Computed values

Calculations on trigonal CaPtGeO6 (P-31c) with DFT (r2SCAN) yield a gap slope with pressure of -6.5 meV/GPa, a calculated gap slope with log volume of 0.70 eV, a calculated least direct gap slope with log volume of 0.17 eV, a log moment slope with log volume of 0.34 and a hydrostatic bulk modulus of 106 GPa.
Calculations on trigonal KSrPuBr6 (P-31c) with r²SCAN+rVV10 yield an electron density of states mass of 17 m_e, an effective density of conduction states at 300 K of 1.7e+21 per cm³, a distance to the next conduction band of its spin of 0.00 eV, a distance to the conduction bottom of the other spin of 1.68 eV, a hole density of states mass of 22 m_e and an effective density of valence states at 300 K of 2.7e+21 per cm³.